Simulation summary

Within r²SCAN+D3(BJ), Hf3PtS2Se6 in P2/m, no. 10 (-1% uniaxial strain along [010]) is found to have a V/N of 23.5 Å^3/atom. Ba2BiTaO6 in Pmm2, no. 25 (-3% uniaxial strain along [010]) was studied in GGA-PBEsol, where its distance from bismuth to the furthest atom in its first coordination sphere equals 2.377 Å and its mean lateral strain ε_lat equals 1.281 %. Si5Ge6C in Pm, no. 6 (at 1.5 GPa) was studied in r2SCAN meta-GGA, where its DOS within ~0.4 eV of E_F equals 0.053 states/eV per atom. Within GW (G0W0@HSE06), ordered Na0.5Li0.5VSe1.5S0.5 in C2/m, no. 12 (+3% biaxial strain in the (001) plane) is found to have a calculated band gap of 0.83 eV.